Within HSE06 ΔSCF, a Ge atom (bonded to 3 Si at 2.38 to 2.48 Å; 0.0 Å from the defect's centre; 0.4 Å into the Si0.75Ge0.25 from the interface) at a Ge dangling bond (backed by three Si) (charge -1; 0.4 Å into the Si0.75Ge0.25 from the interface) in a stack of SiO2 on strain-relaxed Si0.75Ge0.25(001) (remark: atoms' shifts narrowly missed their lab check; one small model of the interface; the alloy is an ordered stand-in) is found to have a Ge 2p core-level shift (CLS) referenced to the same atom in the defect-free cell of -1.58 eV. A nearest-neighbor Sb_Si–B_Si pair in zinc-blende Si0.5Ge0.5 (an ordered alloy, charge 0, atom: Ge with 1 B at 2.12 Å, 2 Si at 2.42 Å and 1 Sb at 2.64 Å, 2.1 Å from the defect) was studied in r2SCAN ΔSCF (remark: such values missed their lab check; one k-point can split like atoms by about 0.3 eV), where its Ge 2p XPS chemical shift relative to the defect-free host equals 0.16 eV, its Ge 2p BE shift due to initial-state effects, relative to the perfect lattice equals 0.15 eV and its core-hole screening component of the germanium 2p XPS chemical shift vs. the defect-free crystal equals 0.01 eV. Within r2SCAN ΔSCF, a nearest-neighbor Si_Al–Ge_Al pair in wurtzite AlN [P6_3mc, no. 186] (charge 0, atom: Ge with 3 N at 2.00 to 2.02 Å, part of the defect) (remark: such values missed their lab check) is found to have a Ge 2p BE shift referenced to the germanium-on-aluminum defect with charge +1 of -2.23 eV, an initial-state component of the Ge 2p XPS chemical shift, referenced to germanium substituting for aluminum in the +1 charge state of -2.03 eV and a Ge 2p XPS shift due to final-state effects (referenced to germanium substituting for aluminum in the +1 charge state) of -0.20 eV. A Ge atom (bonded to 1 F at 1.78 Å and 3 Ge at 2.45 to 2.46 Å; bonded to the added F; 0.7 Å into the Ge from the interface) at a Ge dangling bond (backed by three Ge) with added F (charge 0; 0.1 Å into the amorphous HfO2 from the interface) in a stack of HfO2/Ge(001) interface was studied in HSE06 ΔSCF (remark: atoms' shifts narrowly missed their lab check; one small model of the interface; includes a wider rearrangement of the stack; atoms move off their sites), where its Ge 2p binding energy minus its mean over interior atoms of the germanium without the defect equals 0.01 eV.